Calculated properties

- Fe5Zn4 [I4/mmm]: r2SCAN σ_abs/V for a small spherical nanoparticle in water at λ = 400–700 nm 20 μm²/μm³, σ_abs/V for a small spherical nanoparticle in water at λ = 700–1350 nm 4.7 μm²/μm³
- tetragonal Ag4Zn15Al [P4/mmm]: r2SCAN mean atoms-in-molecules (AIM) charge on Ag -0.35 e, mean atoms-in-molecules (AIM) charge on Zn 0.04 e, mean atoms-in-molecules (AIM) charge on Al 0.81 e
- tetragonal CsLiS [P4/nmm]: r²SCAN+rVV10 ratio of bulk modulus to shear modulus 1.55, longitudinal sound velocity 3.61 km/s, shear wave velocity 2.13 km/s, mean sound velocity vm 2.36 km/s, Debye temperature TD 239 K, κ_min 0.51 W/(m K)
- Sr2Mg3Ga [R-3m]: r2SCAN average Bader volume of Sr 23.3 Å^3, average Bader volume of Mg 26.2 Å^3, average Bader volume of Ga 46.4 Å^3
- monoclinic Rb2ThO3 [C2/m]: HSE06 calculated Eg^dir 4.88 eV, calculated energy gap including spin-orbit interaction 4.68 eV, calculated spin-orbit-corrected direct band-gap energy 4.72 eV
- hexagonal Ta6FeAs2 [P-62m]: r2SCAN volume per atom 16.3 A^3/atom
- rhombohedral ScCm(BO3)2 [R-3]: r2SCAN E_hull 11 meV atom⁻¹, cohesion energy 6.95 eV atom⁻¹, mass per unit volume 5.95 g/cm³, M_tot 7 μB per formula unit, energy of formation including the spin-orbit interaction -3.213 eV atom⁻¹
- Y2PtGe2 [C2/m]: r2SCAN μ_0M_s 0.036 T, spin polarisation at the Fermi level 50 %